{"formula": "ordered Sr0.5Ca0.5H2", "sg": "#129", "case": "(2,2) superlattice", "xc": "PBE+D3(BJ)", "formation energy [eV atom⁻¹]": -0.6}
{"formula": "Li4Ag2BiSb", "sg": "P-4m2", "case": "2 + 2 superlattice", "xc": "DFT-PBEsol", "formation energy [eV atom⁻¹]": -0.4}
{"formula": "Ag2MgSnY2", "sg": "#156", "case": "(2,2) superlattice", "xc": "AM05", "remark": "doubtful: it includes the strain energy of another functional's geometry", "formation energy [eV atom⁻¹]": -0.4}
{"formula": "CsKP2Sn2", "sg": "#156", "case": "(2,2) superlattice", "xc": "LAK", "formation energy [eV atom⁻¹]": -0.4}
{"formula": "Sc2AlN3", "sg": "Immm", "xc": "PET-MAD-S 1.6+D3(BJ) (machine-learned potential)", "formation energy [eV atom⁻¹]": -2.0}
{"formula": "Br2ClCsSn", "sg": "#47", "xc": "AM05", "formation energy [eV atom⁻¹]": -1.4}
{"formula": "SSeZr", "case": "atomically thin sheet", "xc": "PET-MAD-S 1.6+D3(BJ) (machine-learned potential)", "formation energy [eV atom⁻¹]": -1.6}
{"formula": "LiNaO6Ti4", "sg": "#164", "case": "(1,1) superlattice", "xc": "DFT-PBE", "formation energy [eV atom⁻¹]": -2.5}
{"formula": "ordered HfBr1.5Cl1.5", "sg": "#189", "xc": "PBE+D3(BJ)", "formation energy [eV atom⁻¹]": -1.7}
{"formula": "YScIn", "sg": "P3m1", "case": "2 + 2 superlattice", "xc": "SevenNet-0 (machine-learned potential)", "formation energy [eV atom⁻¹]": -0.4}
{"formula": "GeSi4Sn", "sg": "#119", "case": "(1,1) superlattice", "xc": "DFT-PBEsol", "formation energy [eV atom⁻¹]": 0.1}
{"formula": "B6Fe4NiPt", "sg": "#38", "case": "(1,1) superlattice", "xc": "DFT-PBE", "formation energy [eV atom⁻¹]": -0.2}
{"formula": "CoCuNi", "sg": "#44", "xc": "DFT (LDA)", "remark": "doubtful: it includes the strain energy of another functional's geometry", "formation energy [eV atom⁻¹]": 0.1}
{"formula": "Janus SSeSn", "sg": "#156", "xc": "r2SCAN+D3(BJ)", "remark": "doubtful: it includes the strain energy of another functional's geometry", "formation energy [eV atom⁻¹]": -0.5}
{"formula": "B2FeNi", "sg": "#38", "xc": "DFT (LDA)", "formation energy [eV atom⁻¹]": -0.4}
{"formula": "PdPtSe2Te2", "sg": "#6", "xc": "DFT-r2SCAN", "remark": "doubtful: it includes the strain energy of another functional's geometry", "formation energy [eV atom⁻¹]": -0.4}
{"formula": "N2TaW", "sg": "#187", "xc": "PET-OMat-S (machine-learned potential)", "formation energy [eV atom⁻¹]": -0.7}
{"formula": "ordered In0.5Ga0.5Sb", "sg": "#156", "case": "(4,4) superlattice", "xc": "WC", "remark": "doubtful: it includes the strain energy of another functional's geometry", "formation energy [eV atom⁻¹]": -0.1}
{"formula": "Br3Cl3Cs2W", "sg": "#166", "case": "(2,2) superlattice", "xc": "DFT-r2SCAN", "formation energy [eV atom⁻¹]": -1.5}
{"formula": "AgAuInSn", "sg": "#10", "case": "(2,2) superlattice", "xc": "LAK", "remark": "doubtful: it includes the strain energy of another functional's geometry", "formation energy [eV atom⁻¹]": 0.1}
{"formula": "NiPdSe4", "sg": "#10", "xc": "DFT-r2SCAN", "remark": "doubtful: it includes the strain energy of another functional's geometry", "formation energy [eV atom⁻¹]": -0.3}
{"formula": "Ag2AlInTe4", "sg": "#17", "case": "(2,2) superlattice", "xc": "MACE-MPA-0 (machine-learned potential)", "formation energy [eV atom⁻¹]": -0.4}
{"formula": "cubic perovskite cesium lead bromide", "xc": "PBE+D3(BJ)", "remark": "doubtful: it includes the strain energy of another functional's geometry", "formation energy [eV atom⁻¹]": -1.5}
{"formula": "α-ZrSi", "sg": "Pnma", "measured": "formation enthalpy -37 kcal/mol, or -0.802 eV/atom (FeB type, 298 K)", "xc": "WC", "remark": "doubtful: it includes the strain energy of another functional's geometry", "formation energy [eV atom⁻¹]": -1.0}
{"formula": "AlGaIn2Sb4", "sg": "#6", "case": "(1,1) superlattice", "xc": "DFT-r2SCAN", "formation energy [eV atom⁻¹]": -0.2}
{"formula": "HfSi4Ti2Zr", "sg": "#2", "case": "(2,2) superlattice", "xc": "PET-OMat-S (machine-learned potential)", "formation energy [eV atom⁻¹]": -0.8}
{"formula": "PbSSeSn", "sg": "#123", "xc": "SevenNet-l3i5 (machine-learned potential)", "formation energy [eV atom⁻¹]": -0.5}
{"formula": "palladium(II) chloride", "sg": "#15", "measured": "PdCl2 (phase not stated): formation enthalpy -41 kcal/mol (298 K)", "xc": "DFT (LDA)", "formation energy [eV atom⁻¹]": -0.6}
{"formula": "lithium bismuthate", "sg": "#167", "xc": "PW91", "remark": "doubtful: it includes the strain energy of another functional's geometry", "formation energy [eV atom⁻¹]": -1.3}
{"formula": "vacancy-ordered double perovskite cesium hexachlorotungstate(IV)", "measured": "formation enthalpy -1.665 eV/atom (298 K, combustion calorimetry)", "xc": "DFT-r2SCAN", "formation energy [eV atom⁻¹]": -1.6}
{"formula": "Nb2Mo3W3", "sg": "R-3m", "case": "1 + 1 superlattice", "xc": "PET-OMat-S (machine-learned potential)", "formation energy [eV atom⁻¹]": -0.1}
{"formula": "ordered Ta0.5Nb0.5N", "sg": "#187", "xc": "DFT-PBEsol", "formation energy [eV atom⁻¹]": -1.4}